Formula  Case  Functional  Remark  Fermi-level-independent charge state within the band gap of Si [e]
N_Si + H near the SiO2/Si(001) interface  2.8 Å into the Si from interface 1  hybrid DFT (HSE06)  one site in one model; shallow levels aren't counted  0.00